Simulation summary

With HISS, we obtain for an O vacancy filled by one H in amorphous In-Sn-Zn oxide, In:Sn:Zn atomic ratio 1:1:1 (remark: a learned potential made the glass; not checked against measurements) a standard deviation over vacancy sites of the energy change per H on trapping H from H2 gas, charge 0 for the empty and +1 for the filled vacancy, Fermi level at the conduction band minimum (CBM) of 0.48 eV and a standard deviation over vacancy sites of the energy change per H on trapping H from H2 gas, charge +2 for the empty and +1 for the filled vacancy, Fermi level at the conduction band minimum (CBM) of 0.55 eV.
With HSE06 (relaxed in HSE06), we obtain for a doubly H-occupied O vacancy in amorphous gallium zinc oxide (Ga/Zn = 1/5) (remark: a learned potential made the glass; not checked against measurements) a standard deviation over vacancy sites of the energy change per H on trapping H from H2 gas, charge 0 for the empty and 0 for the filled vacancy, Fermi level at the conduction band minimum (CBM) of 0.24 eV and a standard deviation over vacancy sites of the energy change per H on trapping H from H2 gas, charge +2 for the empty and 0 for the filled vacancy, Fermi level at the conduction band minimum (CBM) of 0.35 eV.